Computed values

| Crystal | Symmetry | System | Method | Remark | Result | measured |
|---|---|---|---|---|---|---|
| Au4Cu3In | No. 69 | - | DFT (r2SCAN) | doubtful: the k-mesh, or the interpolation on it, may be too coarse | a-axis lattice constant 5.958 angstrom; unit-cell edge length b 6.000 angstrom; lattice constant c 14.11 angstrom | - |
| Cd5Zn2Se7 | No. 8 | - | DFT (r2SCAN) | - | a-axis lattice constant 7.330 angstrom; unit-cell edge length b 4.232 angstrom; lattice constant c 24.53 angstrom | - |
| Rb3PoH | No. 166 | - | DFT (r2SCAN) | - | a-axis lattice constant 8.042 angstrom; lattice constant c 9.851 angstrom | - |
| L12 VPt3 | - | sodium atom occupying a platinum lattice site (Na_Pt), 1 out of 24 | DFT (r2SCAN) | - | a-axis lattice constant 3.903 angstrom; average distance from the dopant site to its 12 nearest neighbors 2.777 angstrom; volumetric strain based on volume per atom 0.347 % | - |
| InGa3PSb3 | No. 38 | - | DFT (r2SCAN) | - | a-axis lattice constant 4.302 angstrom; unit-cell edge length b 8.565 angstrom; lattice constant c 12.15 angstrom | - |
| CrIr8 | I4/mmm | - | DFT (r2SCAN) | - | a-axis lattice constant 8.120 angstrom; lattice constant c 3.816 angstrom; density 20.98 g/cm³; nearest-neighbor distance averaged over all atoms 2.654 angstrom; average bond length from Ir to its 12 closest atoms 2.709 angstrom | - |
| φ-AgIn2 | I4/mcm | - | DFT (r2SCAN) | doubtful: the k-mesh, or the interpolation on it, may be too coarse | a-axis lattice constant 6.828 angstrom; lattice constant c 5.787 angstrom | a = 6.883, c = 5.615 Å (CuAl2 type) |
| Mg3Hf3Zr | P63/m | - | DFT (r2SCAN) | - | a-axis lattice constant 8.489 angstrom; lattice constant c 4.967 angstrom | - |